Simulation summary

α-cristobalite SiO2(101) with 4.9 single silanols per nm², C atom (in CF2; bonded to 2 F, and to O and Si of the surface) of reacted CF2 (turned into CHF2O (with OH from the slab, on Si)), coverage 0.61 per nm²; HSE06 ΔSCF on r2SCAN+rVV10 geometries (remark: not checked against measurements; other products may be lower); core-level C 1s binding-energy shift (relative to C bonded to 2 F in gaseous CF2): -2.34 eV
Pt-substituted W(100) (one host atom replaced in the top layer); rev-vdW-DF2; height of Pt above the clean surface's top atoms: -0.03 Å; displacement of Pt from the lattice site: 0.25 Å; distance from Pt to the nearest W: 2.70 Å; Bader charge of Pt: -0.97 e; largest displacement of a host atom: 0.30 Å
diamond cubic Si (Fd-3m), Mo on Si's site, charge -1, spin 1/2, about D2d symmetry, nucleus: Mo with 4 Si at 2.41 Å, part of the defect and with the most spin; DD-PBE0 on HSE06 geometries; net spin on the atom (in its Voronoi cell): 0.938 electrons
O3 on the monoclinic HfO2(-111) facet, hydroxylated with 2.3 terminal and 2.3 bridging OH per nm² and carrying 2.3 H2O per nm², coverage 0.76 per nm², intact; r2SCAN+rVV10 (remark: not checked against measurements); adsorption energy (negative if bound): -0.88 eV
amorphous Ga2O3, Ga atom (bonded to 5 O at 1.84 to 2.24 Å), defect-free, quenched sample 2; DFT (r2SCAN) (remark: such values missed their lab check; a learned potential made the glass); quadrupole coupling C_Q of ⁷¹Ga: 24.8 MHz; field-gradient asymmetry η: 0.17
gas-phase dissociative ionization e⁻ + SiH3(Me-amd) → SiH2(Me-amd)⁺ + H + 2 e⁻, Me-amd: N,N'-dimethylacetamidinato; B2GP-PLYP-D3(BJ)//ωB97X-D3(BJ) (remark: not checked against measurements); thermochemical threshold energy at 0 K: 8.12 eV
metallic silver (Fm-3m), In_Ag at the (111) intrinsic stacking fault; r2SCAN (VASP); Bader charge of In (on the site nearest the fault plane): 0.5 e; shortest In-Ag distance (on the site nearest the fault plane): 2.926 Å; displacement of In off its site (on the site nearest the fault plane): 0.00 Å; Bader charge of In (far from the fault): 0.5 e; shortest In-Ag distance (far from the fault): 2.926 Å; displacement of In off its site (far from the fault): 0.00 Å
Ba1 Tl4 (C2/m), r2SCAN structure, axes b < c < a; r2SCAN with spin–orbit coupling; product ρλ of resistivity and mean free path (constant mean free path, from the conductivity's mean over directions): 42.2 ×10⁻¹⁶ Ω m²